We ran PBEsol on a carbon dopant on a nitrogen site (site 5 of 5) in HfZr3NbN5 (Cm) (1 of 15 replaced) and found that its D(E) averaged from about 0.4 eV below to about 0.4 eV above EF is 0.331 states/eV per atom.